First-principles data

Crystal & System & Method & Remark & Result \\
\hline
B4 OZn & Os incorporated on the Zn sublattice (OsZn), net spin 2 μB at charge +2 and 3 μB at charge +1, in a metastable form at charge +2 & HSE & the spin is unsure & mass-weighted displacement ΔQ between the charge states (+2/+1) 4.70 amu^½ Å; largest displacement of an atom between the charge states (+2/+1) 0.25 Å \\
Zn diffusing along the Σ11 (113)[11̄0] STGB of fcc Cu & - & r²SCAN & this method missed its lab check & activation energy including any defect formation (along [1-10]) 1.28 eV; activation energy including any defect formation (along [33-2]) 1.78 eV; activation energy in the easiest direction minus the bulk's -0.62 eV; activation energy in the easiest direction minus the bulk's, plus the segregation energy -0.70 eV \\
TiN(001)–amorphous Ta₂O₅–TiN(001) junction with O added at an areal density of 5.2 nm⁻² & added O atom (bonded to 2 Ti at 1.82 to 1.95 Å and 1 Ta at 2.18 Å; 1.8 Å into the amorphous Ta2O5 from the electrode's outer plane) at interstitial O (1.8 Å into the amorphous Ta2O5 from the electrode's outer plane) in a stack & r2SCAN ΔSCF & atoms' shifts narrowly missed their lab check; one small model of the interface; includes a wider rearrangement of the stack; the oxide's binding energies are probably too high & core-level O 1s binding energy (from the Fermi level, calibrated to one measured line) 529.87 eV \\
clean Si(001)-2×1, with its top layer of P & neutral S atom on Si's site, 2.36 nm² cell & r2SCAN+rVV10 & - & mean length of the S atom's bonds to the host (in the third atomic layer (under a dimer row)) 2.35 Å; mean length of the S atom's bonds to the host (in the fourth atomic layer (under a dimer row)) 2.38 Å; mean length of the S atom's bonds to the host (in the sixth atomic layer) 2.46 Å; mean length of the S atom's bonds to the host (in the ninth atomic layer) 2.47 Å \\
molybdenum (110) with 0.5 monolayer of adsorbed oxygen in threefold hollow sites, forming a (2×1) superstructure & one impact of a neutral 35 eV Ar atom, incident along the normal, aimed at a point 0.1 Å from the highest atom, which is O, on a line that passes 0.10 Å from O 1.1 Å above the top and 1.65 Å from Mo at the top, slab at 0 K, depths below the host's highest atom, negative above it & r2SCAN molecular dynamics & one trajectory, not a mean & gain in potential energy (at 1 fs) -0.01 eV; gain in potential energy (at 6 fs) 0.12 eV; gain in potential energy (at 11 fs) 1.70 eV; gain in potential energy (at 16.1 fs) 8.50 eV; gain in potential energy (at 23.1 fs) 16.58 eV; gain in potential energy (at 52.8 fs) 13.25 eV \\
corundum (Al₂O₃) & C incorporated on the O sublattice complexed with Y incorporated on the Al sublattice (CO–YAl), charge 0, spin 1, about C1 symmetry, nucleus: Al with 5 O at 1.84 to 2.02 Å and 1 C at 2.10 Å, 2.1 Å from the atom with the most spin & DD-PBE0 on HSE06 geometries & the isotropic part lacks core polarization & isotropic ²⁷Al hyperfine coupling a 31.2 MHz; axial ²⁷Al hyperfine coupling b (A∥ = a + 2b) 5.71 MHz \\
B/P co-doped amorphous silica (3 B and 2 P per 14 Si, Si₂₈B₆P₄O₇₅ supercell) & reaction P=O + HCl → P(Cl)-OH of one molecule with one P=O bond, at one 1.46 Å bond picked as typical, with the attacked P bonded to 4 O, and the double bond's O to 1 P, in the product & r2SCAN+rVV10 & the glass is a bond-switching model; the molecule splits at another bond first & Bader charge of the attacked P 3.55 e; Bader charge of the double bond's O -1.38 e; Bader charge of the molecule's Cl -0.57 e; Bader charge of the transferred H 0.64 e \\
BP atop S-Mo-Se (bottom to top) MoSSe, AbA Ca stacking & sites lettered from the bottom, anions in capitals, strained to a common lattice & rev-vdW-DF2 with spin-orbit coupling & not checked against measurements & valence band maximum relative to the vacuum above (at K) -5.143 eV; share of the valence band maximum on layer 1 from the bottom 79 %; share of the valence band maximum on layer 2 from the bottom 21 %; conduction band minimum relative to the vacuum above (at K) -4.390 eV; share of the conduction band minimum on layer 1 from the bottom 7 %; share of the conduction band minimum on layer 2 from the bottom 93 % \\